DFT results

| Compound | System | Method | Quadrupole coupling eQVzz/h of ⁶⁷Zn [MHz] | Net spin on the atom (in its Voronoi cell) [electrons] |
|---|---|---|---|---|
| OZn | N-for-O substitution next to a S-for-O substitution (NO–SO), charge +2, spin 1/2, about C1 symmetry, nucleus: Zn with 2 O at 1.85 to 1.86 Å, 1 N at 2.07 Å and 1 S at 2.38 Å, 2.07 Å from the atom with the most spin | DD-PBE0 on HSE06 geometries | 55.3 | 0.051 |